Computed values

YAg8 intermetallic [No. 139]
functional: r2SCAN
formation energy: -0.05 eV per atom